DFT results

CoSbO4 (I-4m2) by GGA-PBEsol => density of states within about 0.2 eV of the Fermi energy 0.375 states/eV per atom, spin polarization ratio near the Fermi energy -54.49 %
AgAlCu (P3m1) by MS2 => density of states within about 0.2 eV of the Fermi energy 0.301 states/eV per atom, mean Fermi velocity ⟨vF⟩ 9.291 10⁵ m/s
C4HfTa3 (Pm-3m) by GGA-PBE (remark: doubtful) => density of states within about 0.2 eV of the Fermi energy 0.287 states/eV per atom
cubic LaNiO3, at 2 GPa by GGA-PBEsol => density of states within about 0.2 eV of the Fermi energy 0.300 states/eV per atom
AuInSb2 (R3m), on the lattice of InGaSb2 by r²SCAN => density of states within about 0.2 eV of the Fermi energy 0.629 states/eV per atom, mean Fermi velocity ⟨vF⟩ 5.998 10⁵ m/s
simple cubic Ge (Pm-3m) by GGA-PBE => density of states within about 0.2 eV of the Fermi energy 0.481 states/eV per atom, mean Fermi velocity ⟨vF⟩ 14.15 10⁵ m/s, polycrystalline shear modulus in the Voigt-Reuss-Hill approximation 23.79 GPa, Young's modulus E in the Hill approximation 64.08 GPa, elastic stiffness constant C11 149.4 GPa, elastic stiffness constant C12 29.89 GPa [experiment: Ge (Fd-3m): Young's modulus = 133 GPa (single crystal, 298 K, whisker, along its axis); Ge (cubic, Fd-3m): shear modulus = 53.82 GPa (298 K)]
Cr3Ga2Mo3 (R32), on the lattice of Mo3Cr3Si2 by GGA-PBEsol => density of states within about 0.2 eV of the Fermi energy 0.590 states/eV per atom
GaSnTi6 (P-6m2) by GGA-PBE (remark: doubtful) => density of states within about 0.2 eV of the Fermi energy 0.819 states/eV per atom
As2NiV (Pmn21) by GGA-PBE => density of states within about 0.2 eV of the Fermi energy 0.612 states/eV per atom, spin polarization ratio near the Fermi energy -35.70 %, highest spin magnetic moment among all atomic sites 0.710 μB
As4CdGeN2 (P-6m2) by GGA-PBEsol => density of states within about 0.2 eV of the Fermi energy 0.440 states/eV per atom
Co3Fe (Pm-3m) by GGA-PBE => density of states within about 0.2 eV of the Fermi energy 1.019 states/eV per atom, mean Fermi velocity ⟨vF⟩ 3.125 10⁵ m/s, spin polarization ratio near the Fermi energy -68.07 %, polycrystalline shear modulus in the Voigt-Reuss-Hill approximation 86.91 GPa, Young's modulus E in the Hill approximation 228.2 GPa, elastic stiffness constant C11 265.9 GPa
Ni2FeClBr5 (P3m1) by rVV10 => density of states within about 0.2 eV of the Fermi energy 0.426 states/eV per atom, spin polarization ratio near the Fermi energy -100 %, highest spin magnetic moment among all atomic sites 3.469 μB
B2 LaMg (Pm-3m) by AM05 => density of states within about 0.2 eV of the Fermi energy 0.963 states/eV per atom, mean Fermi velocity ⟨vF⟩ 3.772 10⁵ m/s
PdPt3SiGe3 (Pm), -1% biaxial strain in the (001) plane by GGA-PBE => density of states within about 0.2 eV of the Fermi energy 0.297 states/eV per atom
MgPd3 (Cmmm) by AM05 => density of states within about 0.2 eV of the Fermi energy 0.684 states/eV per atom
Li2PdSb (F-43m) by GGA-PBEsol => density of states within about 0.2 eV of the Fermi energy 0.308 states/eV per atom, mean Fermi velocity ⟨vF⟩ 8.187 10⁵ m/s, intraband plasma frequency ωp (isotropic average) 6.039 eV, mean ρ0 × λ over crystal directions 11.47 10⁻¹⁶ Ω m²
Ag5AsBr2 (R-3m), at 1.5 GPa by r²SCAN => density of states within about 0.2 eV of the Fermi energy 0.181 states/eV per atom
NbTe4V (P-6m2) by PBE+D3(BJ) => density of states within about 0.2 eV of the Fermi energy 0.707 states/eV per atom, spin polarization ratio near the Fermi energy -15.53 %, highest spin magnetic moment among all atomic sites 0.889 μB
CNNbW (Pmm2) by r²SCAN => density of states within about 0.2 eV of the Fermi energy 0.103 states/eV per atom
LaAu3SiAl (P2/m), -3% uniaxial strain along [100] by optB88-vdW => density of states within about 0.2 eV of the Fermi energy 0.385 states/eV per atom, elastic strain energy 6.511 meV atom⁻¹, σ_uniaxial (tensile > 0) -3.570 GPa
AlInPSb (Pmm2) by GGA-PBE => density of states within about 0.2 eV of the Fermi energy 0.366 states/eV per atom, mean Fermi velocity ⟨vF⟩ 9.425 10⁵ m/s
Nb2W (P-3m1), +0.5% biaxial strain in the (0001) plane by GGA-PBEsol => density of states within about 0.2 eV of the Fermi energy 0.884 states/eV per atom, elastic strain energy 0.597 meV atom⁻¹, average in-plane stress (σxx + σyy)/2 (tensile > 0) 1.060 GPa
C15 NbCo2 (Fd-3m) by RPBE => density of states within about 0.2 eV of the Fermi energy 1.648 states/eV per atom
δ′-NNb, -3% biaxial strain in the (10-10) plane by GGA-PBEsol => density of states within about 0.2 eV of the Fermi energy 0.206 states/eV per atom, mean Fermi velocity ⟨vF⟩ 5.276 10⁵ m/s, elastic strain energy 43.96 meV atom⁻¹, average in-plane stress (σxx + σyy)/2 (tensile > 0) -22.65 GPa
N4NbTiV2 (P3m1), -4.5% biaxial strain in the (0001) plane by GGA-PBEsol => density of states within about 0.2 eV of the Fermi energy 0.574 states/eV per atom, elastic strain energy 89.98 meV atom⁻¹, average in-plane stress (σxx + σyy)/2 (tensile > 0) -9.662 GPa
BiFe2GaPr (I4mm) by LDA (remark: 4f moments left out) => density of states within about 0.2 eV of the Fermi energy 1.114 states/eV per atom, spin polarization ratio near the Fermi energy -46.84 %, highest spin magnetic moment among all atomic sites 0.807 μB
N2Se2VW (P4/mmm) by PBE+D3(BJ) => density of states within about 0.2 eV of the Fermi energy 0.669 states/eV per atom, spin polarization ratio near the Fermi energy 26.52 %, highest spin magnetic moment among all atomic sites 0.976 μB
hcp Pd by PBEsol+SOC => density of states within about 0.2 eV of the Fermi energy 2.350 states/eV per atom, mean Fermi velocity ⟨vF⟩ 2.278 10⁵ m/s
AgCu2TiW (I4mm) by LDA => density of states within about 0.2 eV of the Fermi energy 0.887 states/eV per atom
C2Mo3N2Zr (P-3m1), +2% biaxial strain in the (11-20) plane by LDA => density of states within about 0.2 eV of the Fermi energy 0.378 states/eV per atom
HfP (P63/mmc) by SCAN => density of states within about 0.2 eV of the Fermi energy 0.445 states/eV per atom, mean Fermi velocity ⟨vF⟩ 5.501 10⁵ m/s
Cl6MoRb2 (Fm-3m) by GGA-PBE => density of states within about 0.2 eV of the Fermi energy 0.675 states/eV per atom, spin polarization ratio near the Fermi energy 100 %, highest spin magnetic moment among all atomic sites 1.689 μB